DFT results

At the DFT-r2SCAN level, a Ga atom (neighbours O at 1.78, 1.81 and 1.87 Å; nearest metal Ga at 2.80 Å; 1.93 Å from the defect) at an O vacancy (charge +1; the missing O was bonded to 3 Ga; nearest metals Ga at 1.7 Å, Ga at 1.9 Å, Ga at 2.3 Å, In at 3.5 Å and Ga at 3.7 Å) in amorphous In-Ga oxide (In:Ga = 1:5) (remark: not checked against measurements; a learned potential made the glass; this method's Ga and In couplings were 30 to 70% too small in two measured radicals; the isotropic part lacks core polarization; this form is never the stable one in HSE06) shows an A_iso(⁶⁹Ga) of 583 MHz, a smallest-magnitude ⁶⁹Ga A-tensor principal value of 532 MHz, a gallium-69 principal hyperfine parameter A of intermediate magnitude of 539 MHz and a ⁶⁹Ga hyperfine coupling Azz (largest-magnitude principal value) of 679 MHz.